KGdTe2 (R-3m), -0.8% uniaxial strain along [0001] by r²SCAN0 → computed band-gap energy 2.54 eV
HfSn<sub>2</sub>S<sub>4</sub>Se<sub>2</sub> (Cm, No. 8), -1.2% biaxial strain in the (001) plane by optB88-vdW → computed band-gap energy 0.36 eV
GaPS₂TeSe (P1), in the AlPS₂TeSe lattice by r2SCAN → computed band-gap energy 1.55 eV
cubic dicalcium stannide, +2% uniaxial strain along [001] by DD-RSH-CAM → computed band-gap energy 0.94 eV [experiment: unstrained Ca2Sn (PbCl2 type, Pnma): band gap = 0.9 eV]
SbGa<sub>2</sub>Al<sub>3</sub>As<sub>6</sub> (P3m1, No. 156) by r²SCAN+SOC → computed band-gap energy 0.00 eV
ordered Ta<sub>1.5</sub>Nb<sub>0.5</sub>W (P4/mmm, No. 123) by optB88-vdW → computed band-gap energy 0.00 eV
Cu2InAlSeS3 (P1) by HISS → computed band-gap energy 2.57 eV
Ag<sub>2</sub>BiGaS<sub>4</sub> (I-4, No. 82) by PBEsol → computed band-gap energy 1.38 eV